With PBE0-D3(BJ), we obtain for gaseous InH2(OiPr) a closest In-H separation between the central atom and its ligands of 1.704 Å, a max. In-H bond length (central atom to ligand) of 1.715 Å, an In-O internuclear separation (center-ligand) of 1.987 Å, an intrinsic atomic orbital (IAO) charge of the central In atom of 0.83 e and a QTAIM charge on the central In of 1.32 e. With ωB97X-D3(BJ), we obtain for gaseous InH3(NCMe)⁺ (doublet, in loosely held pieces, cation of: (acetonitrile)trihydridoindium) a closest In-H distance of 1.673 Å and an internuclear separation R(In–N) of 2.263 Å.